Simulation summary

Task: estimate the learned potential, on a structure that it relaxed and DFT didn't result for HfZnGe2(001) surface (P4/nmm, no. 129).
Answer: adsorption energy of CO by a learned potential, on a structure that it relaxed and DFT didn't -0.85 eV

Q: What does learned potential, on a structure that it relaxed and DFT didn't give for AgZnAl(01-11) surface (P3m1, no. 156)?
A: The adsorption energy of CO by a learned potential, on a structure that it relaxed and DFT didn't is -0.12 eV.